Ru2TaVO8 in Imm2, no. 44, +1.2% biaxial strain in the (010) plane
functional: r2SCAN+SOC
calculated band gap E_g: 0.0 eV

Y3MoO6 in R-3, no. 148, +3% biaxial strain in the (10-10) plane
functional: HSE06
remark: doubtful: a missing or small moment may come from starting with too little spin, or none
calculated band gap E_g: 1.3 eV

Ti3Te4 in R-3, no. 148, +2% biaxial strain in the (0001) plane, other dimensions held
functional: r²SCAN
calculated band gap E_g: 0.0 eV

ZrMo3S8 in Imm2, no. 44, +2% biaxial strain in the (010) plane, other dimensions held
functional: rev-vdW-DF2
calculated band gap E_g: 0.0 eV

WReSeS3, 2D form, -2% uniaxial strain along a shortest lattice vector
functional: r²SCAN
calculated band gap E_g: 0.0 eV

Mg2AgAlTe4 in I-42m, no. 121, -0.5% biaxial strain in the (100) plane
functional: HSE06
calculated band gap E_g: 2.6 eV

Cd6S2Se3Te in Cm, no. 8, +0.8% biaxial strain in the (001) plane
functional: PBE0-1/3
calculated band gap E_g: 2.5 eV

ScAgNiGa in F-43m, no. 216
functional: LDA
calculated band gap E_g: 0.0 eV

Zn3In2Se6 in R3, no. 146, +0.75% uniaxial strain along [11-20]
functional: HSE12
calculated band gap E_g: 2.2 eV

MnFeIr2Co2Pb2 in P-4m2, no. 115, on the lattice of MnFeIr2Co2Ga2
functional: BEEF-vdW
calculated band gap E_g: 0.0 eV

YPd2Zn in Pmma, no. 51
functional: LAK
calculated band gap E_g: 0.0 eV

Co3Pb2Al in I4/mmm
functional: EV93
calculated band gap E_g: 0.0 eV